Simulation summary

When CaBi2Se4 in R-3m is calculated with r²SCAN and r²SCAN+rVV10, the maximum polar LO phonon wavenumber is 256 cm^-1.
We ran r²SCAN and r²SCAN+rVV10 on PdTeO3 in P2_1/m and found that its maximum polar LO phonon wavenumber is 728 cm^-1.
When BABF in P6_3/m is calculated with DFT (r2SCAN), the maximum polar LO phonon wavenumber is 1383 cm^-1.
We ran r²SCAN and HSE06 on BaLa4Cu5O12 in P4/m and found that its maximum polar LO phonon wavenumber is 668 cm^-1.
We ran DFT (r2SCAN) on BeSiAsP in I212121 and found that its maximum polar LO phonon wavenumber is 580 cm^-1.
When RuOF3 in P2_12_12_1 is calculated with r²SCAN and HSE06, the maximum polar LO phonon wavenumber is 875 cm^-1.
When AgCd2GaTe4 in I-42m is calculated with r²SCAN and r²SCAN+rVV10, the maximum polar LO phonon wavenumber is 210 cm^-1.
When Mg2FeSbO6 in R3 is calculated with r²SCAN+U and HSE06, the maximum polar LO phonon wavenumber is 752 cm^-1.